| crystal | symmetry | theory | lowest photon energy with direct absorption coefficient α_dir ≥ 1 μm⁻¹ [eV] | computed absorption onset energy minus bandgap [eV] | lowest photon energy with direct absorption coefficient α_dir ≥ 10 μm⁻¹ [eV] | coefficient of direct absorption for 589 nm light [per μm] | photovoltaic efficiency limit of a 0.5 μm film from direct optical transitions [%] |
|---|---|---|---|---|---|---|---|
| NaSn₂Cl₅ | Pnnm | r²SCAN+rVV10 shifted to the HSE06 gap | 3.93 | 0.19 | 4.18 | 0.00 | 0.2 |
| Sr₂Sb₂O₅ | Pnma | r²SCAN shifted to the HSE06 gap | 3.50 | 0.41 | 3.55 | 0.00 | 1.2 |
| K5U2O4F9 | C2/c | r²SCAN shifted to the HSE06 gap + SOC | 5.45 | 0.68 | 5.98 | 0.00 | 0.0 |
| RbPaN₂ | R3̄m | r²SCAN shifted to the HSE06 gap | 3.47 | 0.38 | 3.71 | 0.00 | 1.5 |
| C₂H₂CuN₃ | P1̄ | r²SCAN+rVV10 shifted to the HSE06 gap | 3.78 | 0.16 | 4.58 | 0.00 | 0.3 |
| Sr₃Tc₂O₇ | I4/mmm | r²SCAN shifted to the HSE06 gap | 3.27 | 0.30 | 3.39 | 0.00 | 2.2 |
| C₄H₁₄N₂O₆S₂Zn | C2/c | r²SCAN+rVV10 shifted to the HSE06 gap | 6.26 | 0.04 | 6.47 | 0.00 | 0.0 |
| Ba2MgCl6 | P21/c | r²SCAN+rVV10 shifted to the HSE06 gap | 7.07 | 0.08 | 7.33 | 0.00 | 0.0 |
| SrSnF₆ | R3̄ | r²SCAN shifted to the HSE06 gap | 7.69 | 0.09 | 8.34 | 0.00 | 0.0 |
| TlBaUBr6 | P-31c | r²SCAN+U shifted to the HSE06 gap | 2.98 | 0.01 | 5.34 | 0.00 | 4.6 |
| C24H24CuN6O14S2 | P-1 | r²SCAN+rVV10 shifted to the HSE06 gap | 3.58 | 0.16 | 5.22 | 0.00 | 0.4 |
| CmCO | C2/m | r²SCAN shifted to the HSE06 gap | 3.94 | 0.27 | 4.39 | 0.00 | 0.1 |
| TlSnBrF2 | P21/m | r²SCAN+rVV10 shifted to the HSE06 gap | 3.62 | 0.18 | 4.19 | 0.00 | 0.8 |
| KTl(HF₂)₂ | I422 | r²SCAN shifted to the HSE06 gap + SOC | 5.81 | 0.36 | 5.99 | 0.00 | 0.0 |
| La2YSbO7 | Imma | r²SCAN shifted to the HSE06 gap | 4.99 | 0.46 | 5.78 | 0.00 | 0.0 |
| Rb₃TiF₈ | Cmcm | r²SCAN shifted to the HSE06 gap | 5.15 | 0.68 | 5.61 | 0.00 | 0.0 |